Calculated properties

1. GaAs, magnesium–lithium defect pair (Mg_Ga–Liᵢ), charge 0, C2v symmetry, local vibrational mode: the 2nd highest of 6: HSE06 at r2SCAN's lattice ω_harm (64-site cell, 1 k-point) 380 1/cm
2. otherwise H-covered Ge(110), band of the twist of BH2 bonded to two Ge (mixed with the wag of H bonded to B and Ge; one mode per cell) at the reacting site after the step B2H6(g) → BH3* + BH3(g) (at two bonded surface atoms (bare Ge and bare Ge)), 1.4 nm² cell: GGA-PBEsol (remark: the product may have lower forms) harmonic frequency 917 1/cm
3. α-cristobalite SiO₂(101) slab bearing 4.9 NH₂ per square nanometer of surface, band of the scissor of NH2 bonded to Si (7 modes per cell) at the reacting site before the step N-H* + HfCl4 → N-HfCl3* + HCl, cell covering 1.6 square nanometres: r2SCAN+rVV10 (remark: such values missed their lab check in r2SCAN+rVV10; one of several forms of this termination) vibrational wavenumber (harmonic, probing field normal to the surface) 1583 1/cm, harmonic frequency for in-plane polarization 1577 1/cm
4. baddeleyite-type HfO₂, barium–sulfur defect pair (Ba_Hf–S_O), charge +4, at a 3-fold site of O, C1 symmetry, local vibrational mode: the 3rd highest of 3, mainly a stretch of O-S: RPBE at r2SCAN's lattice (remark: its lab check passed, but had no case like this; may lie within the host's longitudinal optical band) harmonic vibrational frequency 805 1/cm